HSE03 predicts that the Ag2H2F5(010) surface [Immm] (film thickness 4.8 Å) (remark: doubtful: it includes the strain energy of another functional's geometry) has a surface energy per unit area of 0.1 J m⁻².
DFT-LDA predicts that Ga5PAs3Sb [Imm2] has an orientationally averaged effective hole mass (harmonic average) of 0.069 m_0.
SOGGA11 gives the Ni_Co defect in CoPtPdCu [P4mm] (on 1 of 8 sublattice sites) (remark: doubtful) a total spin magnetic moment of the cell of 18.68 Bohr magnetons.
DFT (PBEsol) gives the neutral Sc_Mg defect in MgScPdNi [F-43m] (relative to the pure elements, supercell of 32 atoms) a defect formation energy of -0.5 eV.
DFT (PBEsol) predicts that the Bi_Fe defect in full-Heusler MnFe2Si (on 1 of 16 sublattice sites) has a lattice parameter a of 5.615 Å, an average distance from the impurity site to the 8 nearest atoms of 2.613 Å and a volume change per atom of 5.280 %.
MACE-MPA-0 (machine-learned potential) predicts that the neutral V_Ni defect in Fe2NiZnN [P4/mmm] (relative to the pure elements, supercell of 30 atoms) has a defect formation energy of 1.0 eV.
r2SCAN+D4 gives the neutral V_Al defect (site 4 of 4) in GaAl4B3N8 [Cm] (32 atoms/cell) a total spin magnetic moment of the cell of 3 Bohr magnetons and a largest local magnetic moment (spin contribution) of 0.590 Bohr magnetons.
DFT (PBEsol) gives Cs4RuO4 [I4/m] (remark: not the ground state) a bulk modulus B_0 of 24 GPa.
MACE-MPA-0 (machine-learned potential) gives the neutral V_Fe defect in FeCo4Al5 [P4/mmm] (relative to the pure elements, supercell of 40 atoms) a defect formation energy of 0.7 eV.
hybrid DFT (HSE06) gives the neutral S_Te defect in a sheet of ordered GaTe0.5S0.5 (32 atoms/cell) (remark: doubtful) an ionisation energy of 6.1 eV.
hybrid DFT (HSE06) gives the neutral Ru_Ti defect in Ba2TiRuO6 [P4/mmm] (relative to the pure elements, supercell of 40 atoms) (remark: doubtful: it includes the strain energy of another functional's geometry) a defect formation energy of 6.7 eV.
r2SCAN+D3(BJ)-ATM gives a 2D form of IrSnSe4 [C2/m] (4 monolayers) a cleaving energy of 0.3 J m⁻².